{"compound": "B1 silver monochloride", "method": "LDA", "hole effective mass (harmonic mean over directions) [mₑ]": 0.579}
{"compound": "MgZnO2", "space_group": "P-4m2", "system": "-2% biaxial strain in the (100) plane", "method": "SCAN", "hole effective mass (harmonic mean over directions) [mₑ]": 0.937, "strain energy [meV atom⁻¹]": 6.726, "average of the two in-plane principal stresses (tension taken as positive) [GPa]": -4.431}
{"compound": "3C-carborundum", "space_group": "F-43m, no. 216", "system": "-1% uniaxial strain along [110]", "method": "PBE", "hole effective mass (harmonic mean over directions) [mₑ]": 0.504, "experimental value": "unstrained SiC (3C, F-43m): hole mass 0.45 m_e"}
{"compound": "AlScN₂", "space_group": "R3m, no. 160", "system": "-0.8% uniaxial strain along [1-100]", "method": "BLYP", "remark": "doubtful", "hole effective mass (harmonic mean over directions) [mₑ]": 2.265}
{"compound": "akimotoite (MgSiO3)", "space_group": "R-3", "method": "PBEsol", "remark": "doubtful", "hole effective mass (harmonic mean over directions) [mₑ]": 2.193}
{"compound": "wurtzite AlN", "space_group": "P63mc", "system": "-1.5% uniaxial strain along [1-100]", "method": "r2SCAN+D3(BJ)", "hole effective mass (harmonic mean over directions) [mₑ]": 0.723}
{"compound": "Zn₂MgSe₃", "space_group": "I-4m2, no. 119", "method": "PBEsol", "hole effective mass (harmonic mean over directions) [mₑ]": 0.301, "VRH shear modulus G [GPa]": 22.56, "Hill-averaged Young's modulus [GPa]": 59.97, "stiffness matrix element C11 [GPa]": 96.68, "stiffness matrix element C12 [GPa]": 29.05}
{"compound": "ZnBeS₂", "space_group": "P3m1, no. 156", "method": "PBE", "hole effective mass (harmonic mean over directions) [mₑ]": 0.562, "VRH shear modulus G [GPa]": 43.11, "Hill-averaged Young's modulus [GPa]": 109.4, "stiffness matrix element C11 [GPa]": 133.7, "stiffness matrix element C12 [GPa]": 51.77}
{"compound": "NaPCO", "space_group": "R3m, no. 160", "method": "LDA", "hole effective mass (harmonic mean over directions) [mₑ]": 1.096}
{"compound": "AlGaP₂", "space_group": "P-4m2, no. 115", "method": "PW91", "hole effective mass (harmonic mean over directions) [mₑ]": 0.270}
{"compound": "NaI (sodium iodide)", "space_group": "Fm-3m, no. 225", "method": "PBEsol", "hole effective mass (harmonic mean over directions) [mₑ]": 0.730, "VRH shear modulus G [GPa]": 9.37, "Hill-averaged Young's modulus [GPa]": 23.87, "stiffness matrix element C11 [GPa]": 37.30, "stiffness matrix element C12 [GPa]": 7.69, "experimental value": "shear modulus 8.56 GPa (rock salt, single crystal, 298 K, Hill average of single-crystal constants, ultrasonic pulse), Young's modulus 21.85 GPa (NaCl structure, polycrystal, 298 K, Voigt-Reuss-Hill average of single-crystal constants, from single-crystal elastic constants), C11 30.1 GPa (single crystal), C12 8.8 GPa (NaCl structure, single crystal, 298 K, adiabatic, ultrasonic)"}
{"compound": "CaCN2", "space_group": "R-3m", "method": "PBEsol", "hole effective mass (harmonic mean over directions) [mₑ]": 0.821}
{"compound": "anatase TiO2", "space_group": "I41/amd", "system": "at 5 GPa", "method": "PBE", "hole effective mass (harmonic mean over directions) [mₑ]": 1.449, "experimental value": "TiO2 (anatase, I41/amd) at ambient pressure: hole mass 0.8 m_e (298 K)"}
{"compound": "RhNaRb₂F₆", "space_group": "Fm-3m, no. 225", "method": "LDA", "remark": "doubtful", "hole effective mass (harmonic mean over directions) [mₑ]": 6.661}
{"compound": "MgGeO₃ (magnesium metagermanate)", "space_group": "R-3c, no. 167", "method": "PBEsol", "remark": "doubtful", "hole effective mass (harmonic mean over directions) [mₑ]": 0.898}
{"compound": "K2Te", "space_group": "Fm-3m", "system": "-1% uniaxial strain along [001]", "method": "r2SCAN", "remark": "doubtful", "hole effective mass (harmonic mean over directions) [mₑ]": 2.609}
{"compound": "InB₃N₄", "space_group": "P-43m, no. 215", "method": "GFN1-xTB (tight binding)", "hole effective mass (harmonic mean over directions) [mₑ]": 1.076, "VRH shear modulus G [GPa]": 123.6, "Hill-averaged Young's modulus [GPa]": 318.3, "stiffness matrix element C11 [GPa]": 382.3, "stiffness matrix element C12 [GPa]": 182.7}
{"compound": "alpha-GeTe", "space_group": "R3m", "method": "PBE", "hole effective mass (harmonic mean over directions) [mₑ]": 0.126, "experimental value": "hole mass 0.3 m_e (2e+20 carriers per cm³, density-of-states)"}
{"compound": "cubic boron monoarsenide", "method": "LDA", "hole effective mass (harmonic mean over directions) [mₑ]": 0.234}
{"compound": "TiSiC₂", "space_group": "P3m1, no. 156", "method": "LDA", "hole effective mass (harmonic mean over directions) [mₑ]": 0.368}
{"compound": "zinc-blende ZnS", "method": "LDA", "hole effective mass (harmonic mean over directions) [mₑ]": 0.350, "experimental value": "hole mass 0.59 m_e (zincblende, 300 K)"}
{"compound": "rock-salt caesium fluoride", "method": "LDA", "hole effective mass (harmonic mean over directions) [mₑ]": 1.554}
{"compound": "cubic aluminum monophosphide", "system": "+1% biaxial strain in the (001) plane, other dimensions held", "method": "PBE", "hole effective mass (harmonic mean over directions) [mₑ]": 0.347}
{"compound": "cubic perovskite potassium zinc trifluoride", "method": "PBE", "remark": "doubtful", "hole effective mass (harmonic mean over directions) [mₑ]": 1.154}
{"compound": "InAlN2", "space_group": "P3m1", "method": "WC", "hole effective mass (harmonic mean over directions) [mₑ]": 0.388}
{"compound": "NaSbN₂", "space_group": "R-3m, no. 166", "method": "PW91+SOC", "hole effective mass (harmonic mean over directions) [mₑ]": 1.782}
{"compound": "Al3SbAs2", "space_group": "I-4m2", "method": "LDA", "hole effective mass (harmonic mean over directions) [mₑ]": 0.212, "VRH shear modulus G [GPa]": 36.95, "Hill-averaged Young's modulus [GPa]": 93.80, "stiffness matrix element C11 [GPa]": 125.1, "stiffness matrix element C12 [GPa]": 28.00}
{"compound": "KO₃Br", "space_group": "R3m, no. 160", "system": "+3.6% biaxial strain in the (0001) plane, other dimensions held", "method": "WC", "hole effective mass (harmonic mean over directions) [mₑ]": 3.438}
{"compound": "Cu4ICl3", "space_group": "P-43m", "method": "PBEsol", "hole effective mass (harmonic mean over directions) [mₑ]": 0.594, "VRH shear modulus G [GPa]": 12.65, "Hill-averaged Young's modulus [GPa]": 35.35, "highest phonon frequency at q = 0 for the cell used in the calculation [1/cm]": 232.7, "ΔH_mix relative to CuI (F-43m) and CuCl (F-43m) [meV atom⁻¹]": 16.97, "νH": 0.397}
{"compound": "rutile tin(IV) oxide", "space_group": "P4₂/mnm, no. 136", "system": "at 6 GPa", "method": "LDA", "hole effective mass (harmonic mean over directions) [mₑ]": 1.342}
{"compound": "ZnTe (zinc telluride)", "method": "PBEsol", "hole effective mass (harmonic mean over directions) [mₑ]": 0.184, "VRH shear modulus G [GPa]": 24.16, "Hill-averaged Young's modulus [GPa]": 62.76, "stiffness matrix element C11 [GPa]": 72.97, "stiffness matrix element C12 [GPa]": 41.63, "experimental value": "hole mass 0.65 m_e (zincblende), shear modulus 23.5 GPa, Young's modulus 61.1 GPa, C11 71.34 GPa (cubic, single crystal, 298 K, constant E), C12 40.7 GPa (cubic)"}
{"compound": "GaScYN₃", "space_group": "P3m1, no. 156", "system": "-2.25% biaxial strain in the (0001) plane", "method": "mBJ", "remark": "doubtful", "hole effective mass (harmonic mean over directions) [mₑ]": 0.684}